First-principles data

ordered ZnGe0.5Si0.5N2 (Pm, monoclinic)
functional: HSE12
calculated band gap: 2.39 eV